orthorhombic Sc6Ir5Sn (space group #71) / DFT (r2SCAN) / avg. Bader vol. (Sc) 9.9 Å^3 / avg. Bader vol. (Ir) 25.3 Å^3 / avg. Bader vol. (Sn) 23.7 Å^3
orthorhombic Cs5SbS4F2 (space group #38) / r²SCAN+rVV10 shifted to the HSE06 gap / long-wavelength refractive index 1.78 / optical permittivity ε_opt 3.17 / optical constant n at 589 nm 1.83 / static electronic birefringence 0.022 / refractive-index anisotropy at 589 nm 0.025 / Abbe number Vd 21
LiNiAcF6 (space group P312) / r²SCAN+U / F 2p PDOS per atom integrated over occupied states 5.7 / normalized first moment of the occupied F 2p projected density of states about the VBM -2.68 eV
monoclinic KNbSiO5 (space group #15) / DFT (r2SCAN) / effective mass of electrons 1.40 m₀
Ba4Co2NbMoO12 (space group Cmmm) / r²SCAN+U / ΔEf -2.63 eV atom⁻¹
trigonal TlCrRuO6 (space group #149) / DFT (r2SCAN) / electron DOS mass mde 3.6 m₀ / effective DOS Nc (T = 300 K) 1.7e+20 per cm³ / energy separation to the next conduction band of the same spin 0.42 eV / mh 2.0 m₀ / mdh* 2.5 m₀ / valence band effective density of states Nv at 300 K 9.8e+19 per cm³
Fr2PoBr6 (space group Fm-3m) / r²SCAN+rVV10 shifted to the HSE06 gap / direct optical absorption onset E_onset at 10 μm⁻¹ 3.60 eV / coefficient of direct absorption for 589 nm light 0.00 per μm / ideal solar cell efficiency for a 0.5 μm thick absorber with direct absorption only 1.3 %
Na2SrUBr8 (space group P2/m) / r²SCAN+U / ΔEf -1.85 eV atom⁻¹
orthorhombic MgCdSe2 (space group #31) / r²SCAN+rVV10 / energy separation between the two highest valence bands 0.11 eV
orthorhombic BaCaZnBi2 (space group #36) / r²SCAN+rVV10 / effective mass of electrons along the crystallographic a axis 0.12 m₀ / effective mass of electrons along the crystallographic c axis 0.55 m₀ / electron effective mass along [010] 0.93 m₀
orthorhombic Nb3GaSi (space group #65) / DFT (r2SCAN) / ρλ along the worst axis 24.3 ×10⁻¹⁶ Ω m²
La5Y11O24 (space group P1) / DFT (r2SCAN) / atomic volume 16.0 Å³/atom
C4H4BaO6 (space group P21/c) / r²SCAN+rVV10 / effective mass of electrons 6.20 m₀
trigonal CsLiSnCl6 (space group #149) / r²SCAN+rVV10 / energy separation between the two highest valence bands 0.00 eV
LaAuGe (space group P63/mmc) / hybrid DFT (HSE06) / calculated electronic band gap Eg with SOC included 0.00 eV
orthorhombic Sr2Pd2In (space group #71) / DFT (r2SCAN) / Drude plasma energy ħΩ_p 4.05 eV / rms electron group velocity at EF 6.07 ×10⁵ m/s / figure of merit ρ0λ 19.9 ×10⁻¹⁶ Ω m² / min. plasma freq. 2.63 eV / highest plasma frequency ωp in any direction 5.39 eV / ρλ along the most favorable axis 12.7 ×10⁻¹⁶ Ω m²
monoclinic CsK5F6 (space group #12) / hybrid DFT (HSE06) / calculated min. direct gap 7.91 eV / calculated electronic band gap Eg with SOC included 7.85 eV
tetragonal BaRh4P2 (space group #136) / DFT (r2SCAN) / reflectance (λ = 450 nm) 56 % / reflectance (λ = 550 nm) 61 % / reflectance (λ = 633 nm) 62 % / reflectance (λ = 650 nm) 63 %
trigonal PbIr2O6 (space group #162) / DFT (r2SCAN) / Fermi-level density of states 0.35 per eV per atom
orthorhombic Rh6Zn5Sn (space group #65) / DFT (r2SCAN) / atomic volume 13.8 Å³/atom
orthorhombic Sr4Bi2S (space group #64) / r²SCAN+rVV10 / electron DOS mass mde 0.14 m₀ / effective DOS Nc (T = 300 K) 1.3e+18 per cm³ / splitting between the lowest and second-lowest conduction bands 0.49 eV / mh 0.78 m₀ / mdh* 0.94 m₀ / valence band effective density of states Nv at 300 K 2.3e+19 per cm³
La3PdAl3Ge2 (space group P-62m) / DFT (r2SCAN) / Drude plasma energy ħΩ_p 2.60 eV / rms electron group velocity at EF 3.70 ×10⁵ m/s / figure of merit ρ0λ 28.7 ×10⁻¹⁶ Ω m² / min. plasma freq. 2.41 eV / highest plasma frequency ωp in any direction 2.69 eV / ρλ along the most favorable axis 28.2 ×10⁻¹⁶ Ω m²
triclinic CrVO3 (space group #1) / r²SCAN+U / effective mass of electrons 17.00 m₀
monoclinic Rh2GeSb (space group #11) / DFT (r2SCAN) / bulk modulus B0 161 GPa
orthorhombic CaGeBi (space group #63) / r²SCAN+rVV10 / CIELAB lightness 76 / colour parameter a* 6 / color parameter b* 0.00 / colour coordinate C* (CIELAB) 6
monoclinic AgCrZrS4 (space group #8) / DFT (r2SCAN) / distance between the nearest chromium and sulfur atoms 2.44 angstrom / distance between the nearest zirconium and sulfur atoms 2.53 angstrom / distance between the nearest silver and sulfur atoms 2.59 angstrom
orthorhombic RbFeCl3·2H2O (space group #54) / r²SCAN+U shifted to the HSE06 gap / direct optical absorption onset E_onset at 1 μm⁻¹ 5.12 eV / calculated energy difference ΔE (absorption onset minus band gap) 1.06 eV / direct optical absorption onset E_onset at 10 μm⁻¹ 5.22 eV / coefficient of direct absorption for 589 nm light 0.00 per μm / ideal solar cell efficiency for a 0.5 μm thick absorber with direct absorption only 0.0 %
cubic La3Co4Al4 (space group #217) / DFT (r2SCAN) / largest local spin moment inside an integration sphere 1.13 μ_B / altermagnetic stabilisation energy, min E_other − min EAM -7.2 meV per magnetic atom
NbBi (space group Pmma) / r²SCAN+rVV10 / bare Drude plasma energy 3.77 eV / minimum Drude plasma frequency over polarization directions 2.83 eV / lowest-energy plasmon 18.01 eV / solar absorptance αs (opaque) 44 % / daylight transmittance of a 10 nm film 18 % / spectral width of the indefinite-permittivity range 0.00 eV
cubic CaTeF6 (space group #225) / DFT (r2SCAN) / electron DOS mass mde 3.5 m₀ / effective DOS Nc (T = 300 K) 1.6e+20 per cm³ / splitting between the lowest and second-lowest conduction bands 0.29 eV / mh 1.8 m₀ / mdh* 4.1 m₀ / valence band effective density of states Nv at 300 K 2.1e+20 per cm³
monoclinic LiPt(SO4)2 (space group #12) / DFT (r2SCAN) / distance between the nearest sulfur and oxygen atoms 1.43 angstrom / distance between the nearest lithium and oxygen atoms 1.99 angstrom / distance between the nearest platinum and oxygen atoms 2.05 angstrom
orthorhombic CaThBr6 (space group #51) / r²SCAN+rVV10 / a-axis hole mass mh,a 0.64 m₀ / mh* (∥ b) 2.4 m₀ / hole effective mass along the c axis 46 m₀